RPBE//r²SCAN+rVV10 run on α-cristobalite SiO2(101) surface with 4.9 single silanol groups/nm², reaction Ge-O-H* + SiH3(NiPr2) → Ge-O-SiH3* + HNiPr2 (next cycle's ligand exchange; following O-H* + GeCl4 → O-GeCl3* + HCl and then O-GeCl3* + H2O → O-GeCl2(OH)* + HCl and then O-GeCl2(OH)* + H2O → O-GeCl(OH)2* + HCl and then O-GeCl(OH)2* + H2O → O-Ge(OH)3* + HCl; the grafted Ge is bonded to one O of the surface), 1.63 nm² cell (remark: not checked against measurements) finished: energy of adsorption of the unreacted species (exothermic taken as negative) = 0.31 eV, E_rxn (non-interacting reactants to non-interacting products) = -0.63 eV, energy of the separated products relative to the separated reactants for the best site identified = -0.63 eV, relative energy of the adsorbed product state before desorption (separated reactants = 0) = -0.29 eV, volatile by-product desorption energy = -0.34 eV
HSE06-D3(BJ)//r²SCAN+rVV10 run on H/Ge(100)-(2×1) with H-Ge-Ge-H dimers, etch step Br2(g) → Br (held as an anion, near the surface but with no covalent bond to it) + Br (on a further Ge and a further Ge), with the surface's Ge-Ge parted (the first reaction of Br2 near the Ge-Ge back bond of (*Ge)2GeBr2; once the site has reacted with 1 HBr), 1.28 nm² cell (remark: not checked against measurements) finished: adsorption energy of the pre-reaction complex (negative if exothermic) = -0.53 eV, energy of reaction (infinitely separated reactants to product) = -0.83 eV
RPBE//r²SCAN+rVV10 run on β-Si3N4(0001) (NH2: 6.0/nm², NH: 6.0/nm²), reaction N-H* + AlH3(NEtMe2) → N-AlH2(NEtMe2)* + H2 (first ligand exchange), 1.50 nm² cell (remark: not checked against measurements) finished: energy of adsorption of the unreacted species (exothermic taken as negative) = -0.01 eV, E_rxn (non-interacting reactants to non-interacting products) = -0.25 eV, energy of the separated products relative to the separated reactants for the best site identified = -0.17 eV, relative energy of the adsorbed product state before desorption (separated reactants = 0) = 0.20 eV
r²SCAN+rVV10 run on otherwise H-saturated Si(110), reaction Si3H8(g) → SiH(SiH3)2* + H* (dissociative adsorption) at two top atoms that face each other across a trough (bare Si and bare Si), 1.25 nm² cell (remark: not checked against measurements) finished: precursor-state adsorption energy before reaction (negative = bound) = -0.33 eV, E_rxn (product vs. separated reactants) = -2.58 eV